Simulation summary

oxygen vacancy near the a-SiO₂/a-InGaZnO₄ interface, 1.6 Å into the amorphous SiO2 from interface 1, at a site bonded to 2 Si + 1 Zn by HISS (remark: one site in one model; one charge is only metastable; the same calculation in HSE06 missed its lab check) => ε(+2/0) − E_VBM, a-InGaZnO₄ 3.79 eV
an O vacancy with added N near the interface of amorphous Al2O3 on amorphous InGaZnO4, 0.6 Å into the amorphous Al2O3 from interface 1 by TASK (remark: one site in one model; a metastable level in HSE06; the glass itself may hold the carrier; the same calculation in HSE06 missed its lab check) => ε(0/-1) − E_VBM, a-InGaZnO₄ 0.86 eV